First-principles data

compound & case & method & remark & result \\
\hline
freestanding (111)-oriented nonpolar Pbcn Hf₀.₅Zr₀.₅O₂ thin film with a thickness of 5 cation layers & bare slab biaxially strained by +1.5%, Hf and Zr on alternating cation planes, indices based on a 4.9 × 5.7 × 5.2 Å unit cell & r2SCAN+rVV10 & not checked against measurements & mean d(M–O_2c) on the higher-E_vac face 1.98 Å; Bader charge averaged over O atoms bound to 2 cations on the face of higher vacuum level -1.26 e; mean d(M–O_3c) on the higher-E_vac face 2.15 Å; Bader charge averaged over O atoms bound to 3 cations on the face of higher vacuum level -1.36 e \\
freestanding (110)-oriented nonpolar Pbcn HfO₂ thin film with a thickness of 4 cation layers & indices in the a, b, c = 4.9, 5.7, 5.2 Å setting, adsorbate-free & r2SCAN+rVV10 & not checked against measurements & mean bond length of surface oxygen with 2 cation neighbours 1.99 Å; average Bader charge of 2-fold coordinated surface O -1.25 e; mean bond length of surface oxygen with 3 cation neighbours 2.08 Å; average Bader charge of 3-fold coordinated surface O -1.34 e \\
antipolar Pbca ZrO₂ (210) slab in vacuum (7 cation layers) & indices in the a, b, c = 10.1, 5.3, 5.1 Å setting, adsorbate-free & r2SCAN+rVV10 & not checked against measurements & average metal–oxygen bond distance for O bonded to 2 cations on the side with the lower vacuum level 2.00 Å; average QTAIM atomic charge of O coordinated to 2 cations at the surface with the lower vacuum level -1.25 e; average metal–oxygen bond distance for O bonded to 3 cations on the side with the lower vacuum level 2.12 Å; average QTAIM atomic charge of O coordinated to 3 cations at the surface with the lower vacuum level -1.32 e \\